DFT results

| Formula | Symmetry | Method | E_vac − EF [eV] |
|---|---|---|---|
| Ta₅C₃N₃(1 0 1) | C2/m, no. 12 | DFT-PBEsol | 3.72 |